Simulation summary

Compound & Space group & System & Functional & Result \\
\hline
Ga₂Ir₂YMg & P3̄m1 & +1% biaxial strain in the (0001) plane & r²SCAN+D3(BJ)-ATM+SOC & volume 17.6 Å^3/atom \\
AgTi₄ & I4/mmm & - & hybrid DFT (HSE06) & D(E) averaged from about 0.2 eV below to about 0.2 eV above EF 0.847 states/eV per atom \\
Zr₃LuN₄ & Cmmm & - & MACE-MPA-0 (machine-learned potential) & bulk elastic modulus 240 GPa \\
Mg₂Ca₂AsS₂Cl & Imm2 & - & vdW-DF3-opt1 & hole eff. mass (directional harmonic avg.) 0.537 mₑ \\